[DFT (r2SCAN)] Y3Pd4Sn4 [Immm, orthorhombic], Sn-119 Mossbauer data: mean isomer shift against CaSnO3 or SnO2 = 1.70 mm/s
[DFT (r2SCAN)] Ba2AgAl3Sn4 [P-4m2, tetragonal], Sn-119 Mossbauer data: mean isomer shift against CaSnO3 or SnO2 = 2.03 mm/s
[DFT (r2SCAN)] La2PtSn3 [Pmm2, orthorhombic], Sn-119 Mossbauer data: mean isomer shift against CaSnO3 or SnO2 = 1.84 mm/s
[DFT (r2SCAN)] Ca2IrPdSn4 [Amm2, orthorhombic], Sn-119 Mossbauer data: mean isomer shift against CaSnO3 or SnO2 = 1.93 mm/s
[DFT (r2SCAN)] CoAgSn4 [C2/c], 119Sn Mössbauer spectrum: mean isomer shift against CaSnO3 or SnO2 = 2.40 mm/s
[DFT (r2SCAN)] Ba2Pt2InSn3 [Cm, monoclinic], Sn-119 Mossbauer data: mean isomer shift against CaSnO3 or SnO2 = 2.01 mm/s
[DFT (r2SCAN)] CaInSn4 [Cmmm], 119Sn Mössbauer spectrum: mean isomer shift against CaSnO3 or SnO2 = 2.63 mm/s
[DFT (r2SCAN)] CaRu4Sn6 [I-42m, tetragonal], Sn-119 Mossbauer data: mean isomer shift against CaSnO3 or SnO2 = 1.93 mm/s
[r2SCAN+rVV10] tin monosulfide (SnS) [P2_12_12_1, orthorhombic], Sn-119 Mossbauer data: mean isomer shift against CaSnO3 or SnO2 = 3.27 mm/s
[DFT (r2SCAN)] Sc2FeSn6 [Cmmm, orthorhombic], Sn-119 Mossbauer data: mean isomer shift against CaSnO3 or SnO2 = 2.08 mm/s
[DFT (r2SCAN)] SrMg4Sn3 [P4/mmm, tetragonal], Sn-119 Mossbauer data: mean isomer shift against CaSnO3 or SnO2 = 1.79 mm/s
[r2SCAN+rVV10] CaSn3I8 [R-3m, rhombohedral], Sn-119 Mossbauer data: mean isomer shift against CaSnO3 or SnO2 = 4.06 mm/s